| compound | system | theory | remark | integrated IR intensity of a single line as high as the loss peak, per cell [km/mol] |
|---|---|---|---|---|
| Si(110) covered with hydrogen except at the reacting site | loss peak (mostly the antisymmetric C-H stretch of CH3 bonded to Si) in the infrared difference spectrum (after less before, reacting groups only, field normal to the surface, 20 cm-1 line width) of the step SiH2CH3* → SiH* + CH4(g) (at two bonded surface atoms (Si-SiH2CH3 and Si-H)), 1.3 nm² per periodic cell | r²SCAN+rVV10 | not checked against measurements; this method's intensities are noisy on Si and Ge, and weak ones by twofold or more; the product may have lower forms | 2.0 |
| hydroxylated (001)-oriented monoclinic HfO₂ surface with 7.6 × 10¹⁴ bridging OH/cm² | loss peak (mostly the bend of OH bonded to two Hf) in the infrared difference spectrum (after less before, reacting groups only, field normal to the surface, 20 cm-1 line width) of the step O-H* + SiMe3(NMe2) → O-SiMe3* + HNMe2, 1.1 nm² per periodic cell | r²SCAN+rVV10 | not checked against measurements; the product may have lower forms | 1.4 |
| α-cristobalite SiO2(101) with 4.9 single silanols per nm² | loss peak (mostly the antisymmetric Si-H stretch of SiH2 bonded to I and O) in the infrared difference spectrum (after less before, reacting groups only, field normal to the surface, 20 cm-1 line width) of the step O-SiH2I* + H2O → O-SiH2(OH)* + HI (earlier: SiH2I2 binds at O-H and loses I as HI), 1.6 nm² cell | r²SCAN+rVV10 | not checked against measurements; the product may have lower forms | 7.3 |